First-principles data

r2SCAN predicts that GaB3P4 (P-43m) (remark: doubtful: it includes the strain energy of another functional's geometry) has an E_mix (ref. GaP and BP, both F-43m) of 224.9 meV atom⁻¹. LDA gives Ga3BP4 (P-43m) (remark: doubtful: it includes the strain energy of another functional's geometry) an E_mix (ref. GaP and BP, both F-43m) of 131.4 meV atom⁻¹.